First-principles data

Within PBE0-D3(BJ)//ωB97X-D3(BJ), the gas-phase ligand exchange MoF6 + GeH4 → MoHF5 + GeH3F (remark: not checked against measurements) is found to have a ΔHr(T = 298 K) of 65.0 kJ/mol.